DFT results

[r2SCAN meta-GGA] YPb3 (Pm-3m), (110) surface: work function = 3.56 eV
[r2SCAN+rVV10] tetragonal SnCd₅Li₆Sb₄ (I4̄), (210) slab: work function = 4.34 eV